First-principles data

When intermetallic CaZn2Al2 (space group I4/mmm) is calculated with r²SCAN, the CIE 1976 lightness is 80, the color coordinate a* is -3, the yellowness (b*) is -2 and the C*ab is 3. When intermetallic Mg2ZrZn9 (space group R-3m) is calculated with r²SCAN, the CIE 1976 lightness is 82, the color coordinate a* is -1, the yellowness (b*) is -2 and the C*ab is 2. We ran r²SCAN on intermetallic Mg2In5 (space group C2/c) and found that its CIE 1976 lightness is 96, its color coordinate a* is 0.00, its yellowness (b*) is 0.00 and its C*ab is 0.00. We ran r²SCAN on La3Pd4 (space group Cmcm) and found that its CIE 1976 lightness is 72, its color coordinate a* is 5, its yellowness (b*) is 4 and its C*ab is 7. We ran r²SCAN on intermetallic LaLuNi2Al4 (space group Amm2) and found that its CIE 1976 lightness is 79, its color coordinate a* is -1, its yellowness (b*) is 4 and its C*ab is 4. We ran r²SCAN on intermetallic ScFePt2 (space group P4/mmm) and found that its CIE 1976 lightness is 78, its color coordinate a* is -2, its yellowness (b*) is 0.00 and its C*ab is 2. We ran r²SCAN on intermetallic Sr2Cu3ZnSn4 (space group P-4m2) and found that its CIE 1976 lightness is 71, its color coordinate a* is 0.00, its yellowness (b*) is -5 and its C*ab is 5. We ran r2SCAN+rVV10 on SrScAs (strontium scandium arsenide) (space group P4/nmm) and found that its CIE 1976 lightness is 57, its color coordinate a* is -6, its yellowness (b*) is -7 and its C*ab is 9. We ran r2SCAN+rVV10 on Ag4Ba2Bi3Ge (space group P-4m2) and found that its CIE 1976 lightness is 70, its color coordinate a* is -2, its yellowness (b*) is -3 and its C*ab is 4. We ran r²SCAN on AcPtH2 (actinium platinum hydride) (space group R-3m) and found that its CIE 1976 lightness is 61, its color coordinate a* is 20, its yellowness (b*) is 34 and its C*ab is 40. When Ca2RhAu3Ge4 (calcium rhodium gold germanide) (space group P-4m2) is calculated with r²SCAN, the CIE 1976 lightness is 76, the color coordinate a* is 7, the yellowness (b*) is 9 and the C*ab is 12. When intermetallic Hf2CoNi (space group Fm-3m) is calculated with r²SCAN, the CIE 1976 lightness is 74, the color coordinate a* is 0.00, the yellowness (b*) is 5 and the C*ab is 5. We ran r²SCAN on intermetallic Ta4Nb4Pt (space group I4/mmm) and found that its CIE 1976 lightness is 82, its color coordinate a* is 0.00, its yellowness (b*) is 5 and its C*ab is 5. When YbRu2Ge2 (ytterbium ruthenium germanide) (space group I4/mmm) is calculated with r²SCAN, the CIE 1976 lightness is 72, the color coordinate a* is 2, the yellowness (b*) is 3 and the C*ab is 4. When intermetallic La3CuAu2 (space group Cmmm) is calculated with r²SCAN, the CIE 1976 lightness is 83, the color coordinate a* is -12, the yellowness (b*) is 16 and the C*ab is 20. We ran r²SCAN on intermetallic Hf3Fe2Ir (space group P4/mmm) and found that its CIE 1976 lightness is 75, its color coordinate a* is -1, its yellowness (b*) is 2 and its C*ab is 2. When intermetallic Sc2PdAl6 (space group P-3m1) is calculated with r²SCAN, the CIE 1976 lightness is 81, the color coordinate a* is 0.00, the yellowness (b*) is 3 and the C*ab is 3. When intermetallic La2Au4Ga3Bi (space group P-4m2) is calculated with r²SCAN, the CIE 1976 lightness is 80, the color coordinate a* is -2, the yellowness (b*) is 5 and the C*ab is 6. When intermetallic Y2IrAl8 (space group P4/mmm) is calculated with r²SCAN, the CIE 1976 lightness is 79, the color coordinate a* is 1, the yellowness (b*) is -3 and the C*ab is 3. We ran r²SCAN on intermetallic Ti4Pd5Zn (space group P4/mmm) and found that its CIE 1976 lightness is 77, its color coordinate a* is 3, its yellowness (b*) is 6 and its C*ab is 6. We ran r²SCAN on PbNb3S6 (lead niobium sulfide) (space group P6_3/mcm) and found that its CIE 1976 lightness is 66, its color coordinate a* is 0.00, its yellowness (b*) is 1 and its C*ab is 1. When intermetallic Ba2Sr2Pd (space group P4/mmm) is calculated with r²SCAN, the CIE 1976 lightness is 80, the color coordinate a* is 4, the yellowness (b*) is 25 and the C*ab is 26. When intermetallic YRh2In (space group P4/mmm) is calculated with r²SCAN, the CIE 1976 lightness is 80, the color coordinate a* is -3, the yellowness (b*) is 8 and the C*ab is 9. When NbCrB2 (niobium chromium boride) (space group Amm2) is calculated with r²SCAN, the CIE 1976 lightness is 76, the color coordinate a* is 2, the yellowness (b*) is 2 and the C*ab is 3.